[r2SCAN+rVV10] C₃₆H₃₀Br₂MnO₂P₂ [#1]: ⟨V_Bader⟩(Mn) = 14.0 Å³, ⟨V_Bader⟩(H) = 6.7 Å³, ⟨V_Bader⟩(C) = 12.0 Å³, ⟨V_Bader⟩(P) = 5.0 Å³, ⟨V_Bader⟩(O) = 17.6 Å³, ⟨V_Bader⟩(Br) = 43.7 Å³
[DFT-r2SCAN] GaNiNb₄ [#124]: ⟨V_Bader⟩(Nb) = 16.7 Å³, ⟨V_Bader⟩(Ni) = 14.6 Å³, ⟨V_Bader⟩(Ga) = 16.9 Å³
[r2SCAN+U] CrGaMn₂O₆ [#1]: ⟨V_Bader⟩(Mn) = 7.9 Å³, ⟨V_Bader⟩(Ga) = 7.2 Å³, ⟨V_Bader⟩(Cr) = 7.7 Å³, ⟨V_Bader⟩(O) = 11.5 Å³
[r2SCAN+rVV10] La₂MgCBi [#123]: ⟨V_Bader⟩(La) = 23.9 Å³, ⟨V_Bader⟩(Mg) = 8.8 Å³, ⟨V_Bader⟩(C) = 23.3 Å³, ⟨V_Bader⟩(Bi) = 46.0 Å³
[DFT-r2SCAN] KBa2AcF8 [I-4m2]: ⟨V_Bader⟩(K) = 19.1 Å³, ⟨V_Bader⟩(Ba) = 24.1 Å³, ⟨V_Bader⟩(Ac) = 21.6 Å³, ⟨V_Bader⟩(F) = 16.5 Å³
[DFT-r2SCAN] Mn₃Ta₂Ge [#194]: ⟨V_Bader⟩(Ta) = 15.5 Å³, ⟨V_Bader⟩(Mn) = 12.3 Å³, ⟨V_Bader⟩(Ge) = 15.8 Å³
[DFT-r2SCAN] CuPtRhMn [#47]: ⟨V_Bader⟩(Mn) = 9.9 Å³, ⟨V_Bader⟩(Rh) = 15.8 Å³, ⟨V_Bader⟩(Pt) = 18.1 Å³, ⟨V_Bader⟩(Cu) = 10.8 Å³
[r2SCAN+rVV10] C₁₀H₁₈FNO₃ [#4]: ⟨V_Bader⟩(C) = 7.4 Å³, ⟨V_Bader⟩(H) = 6.3 Å³, ⟨V_Bader⟩(O) = 15.9 Å³, ⟨V_Bader⟩(N) = 10.8 Å³, ⟨V_Bader⟩(F) = 15.5 Å³
[DFT-r2SCAN] Pt₄ScYSi₂ [#38]: ⟨V_Bader⟩(Y) = 13.3 Å³, ⟨V_Bader⟩(Sc) = 10.6 Å³, ⟨V_Bader⟩(Pt) = 21.7 Å³, ⟨V_Bader⟩(Si) = 11.0 Å³
[r2SCAN+U+rVV10] WKRb₂Cl₈ [#2]: ⟨V_Bader⟩(Rb) = 27.6 Å³, ⟨V_Bader⟩(K) = 23.1 Å³, ⟨V_Bader⟩(W) = 11.7 Å³, ⟨V_Bader⟩(Cl) = 32.1 Å³
[DFT-r2SCAN] CaRh2In3 [Cmcm]: ⟨V_Bader⟩(Ca) = 14.9 Å³, ⟨V_Bader⟩(Rh) = 22.2 Å³, ⟨V_Bader⟩(In) = 22.5 Å³
[r2SCAN+U] Cu₂Ho₂O₅ [#33]: ⟨V_Bader⟩(Ho) = 13.1 Å³, ⟨V_Bader⟩(Cu) = 11.2 Å³, ⟨V_Bader⟩(O) = 13.5 Å³
[DFT-r2SCAN] ZnRb₂O₂ [#14]: ⟨V_Bader⟩(Rb) = 27.2 Å³, ⟨V_Bader⟩(Zn) = 13.5 Å³, ⟨V_Bader⟩(O) = 18.5 Å³
[r2SCAN+rVV10] Tl₂SiS₃ [#2]: ⟨V_Bader⟩(Tl) = 30.0 Å³, ⟨V_Bader⟩(Si) = 5.7 Å³, ⟨V_Bader⟩(S) = 29.7 Å³
[DFT-r2SCAN] Al₄Au₃NiLa₂ [#115]: ⟨V_Bader⟩(La) = 22.0 Å³, ⟨V_Bader⟩(Ni) = 20.7 Å³, ⟨V_Bader⟩(Au) = 32.8 Å³, ⟨V_Bader⟩(Al) = 9.4 Å³
[DFT-r2SCAN] CrMg₂B₆ [#55]: ⟨V_Bader⟩(Mg) = 4.9 Å³, ⟨V_Bader⟩(Cr) = 9.7 Å³, ⟨V_Bader⟩(B) = 10.5 Å³